Computed values

Q: What does r2SCAN+rVV10 give for NiSe (P42/mmc)?
A: The density of states within about 0.4 eV of the Fermi level is 0.675 states/eV per atom.

Q: What does r2SCAN give for Zn4STe3 (R3m)?
A: The theoretical band gap is 0.93 eV.

Q: What does PBEsol+DMFT give for NiRu (P4/mmm) (at the lattice parameters of NiPt)?
A: The largest lasting moment of a d shell in the paramagnet is 0.287 μB, the largest instantaneous moment of a d shell is 1.628 μB and the mass enhancement of the quasiparticles is 1.474.

Q: What does revTPSS give for MgTiN2 (R-3m)?
A: The theoretical band gap is 0.31 eV.

Task: estimate the PET-MAD-S 1.6 (machine-learned potential) result for Pb2SeTe (Pmm2) ([010] axis strained uniaxially by +0.8%).
Answer: lowest optical phonon at the zone centre (negative if imaginary) -49.65 cm⁻¹

Task: estimate the r2SCAN result for LaCo3Pd2 (Cmmm).
Answer: theoretical band gap 0.00 eV

Q: What does r2SCAN+D3(BJ) give for Al2IClBr4 (P1)?
A: The density is 3.940 g/cm³, the mean distance to the nearest neighbour is 2.467 Å, the lattice constant a is 6.271 Å, the lattice constant b is 6.400 Å, the lattice constant c is 6.729 Å and the mean distance from the Al site to its 6 nearest neighbours is 2.514 Å.

Task: estimate the PET-OMAD-S (machine-learned potential) result for Hg4CdS5 (I-4m2).
Answer: bulk modulus 59 GPa